First-principles data

formula & case & theory & remark & result \\
\hline
Sr-site-substituted SrTiO₃ in the perovskite structure (6 Ba per 8 f.u.) & single quasirandom supercell with Cm symmetry at zero stress & DFT-PBEsol & not checked against measurements & calculated band gap 2.21 eV \\
bare Cu(111) & reaction AlMe3 → C3H8Al* + H* (by C-H scission; AlMe3 = trimethylaluminium) at a full inhibitor layer of butanethiol (bound by BuSH → C4H9S* + ½ H2; 6.1 per nm²), less one molecule per cell,, 1.48 nm² cell & r2SCAN+rVV10 & an unconfirmed saddle & Bader charge of the reacting Cu atom at the transition state 0.15 e; Bader charge of the reacting C atom at the transition state -0.89 e; Bader charge of the reacting H atom at the transition state -0.08 e \\
defect complex of an oxygen vacancy and an added sulfur atom near the a-Al₂O₃/a-InGa₃Zn₂O₈ heterointerface & z = 0.7 Å into amorphous Al₂O₃, with z = 0 at interface 1 & HISS & one site in one model; shallow levels aren't counted; includes a wider rearrangement of the stack; its depth differs with its charge & stable charge with the Fermi level at the VBM of amorphous InGa3Zn2O8 4 e; stable charge with the Fermi level at the CBM of amorphous InGa3Zn2O8 0.00 e \\
gaseous 1,3-cyclohexadiene (chd) & C atom (bonded to 2 H and 2 C; one of 2 alike), isolated, in vacuum & r2SCAN ΔSCF on r2SCAN+rVV10 geometries & - & core-level C 1s binding energy (from the vacuum level, calibrated to one measured line) 290.69 eV; core-level C 1s binding-energy shift (relative to C bonded to 4 H in gaseous CH4) -0.15 eV; initial-state part of the C 1s shift (relative to C bonded to 4 H in gaseous CH4) 0.66 eV; final-state (screening) part of the C 1s shift (relative to C bonded to 4 H in gaseous CH4) -0.81 eV \\